Mg2Cu3Zn [P63/mmc, no. 194], neutral Zn-on-Cu antisite defect, 36-site supercell; r2SCAN; density of states within about 0.4 eV of the Fermi energy: 0.319 states/eV per atom
Bi2O2Te [I4/mmm, no. 139], Ru substitutional on Bi, 1 of 10 replaced; PBEsol; density of states within about 0.4 eV of the Fermi energy: 0.201 states/eV per atom; electron spin polarization in an energy window around E_F: 13.31 %; net spin magnetization integrated over the cell: 0.995 Bohr magnetons; maximum local spin moment: 0.719 Bohr magnetons
MgCd2SeTe2 [C2, no. 5], neutral Cd self-interstitial, 24-site supercell; PBEsol (remark: doubtful: the result may have an error that comes from the set-up or the analysis); largest displacement of a host atom: 3.324 Å
Cu2InAlO4 [Imm2]; PBE0-1/3; computed largest E_g near the Fermi energy: 4.147 eV; computed energy gap between occupied and unoccupied states: 4.147 eV